paramelaconite (Cu4O3), substitutional Cr on the Cu site (2-fold site), 1 out of 16; HSE06 (remark: doubtful: differences from other cells or methods may come from unequal k-meshes, smearings or other settings); largest spin moment on one atom: 3.432 μB
In2Al4Te5Se (space group No. 8); MS-B86bl; electron effective mass: 0.32 electron masses